{"compound": "Mo3Pd2N", "space_group": "P4132", "method": "r2SCAN+D3(BJ)", "electronic density of states near the Fermi level (within about 0.4 eV) [states/eV per atom]": 0.500}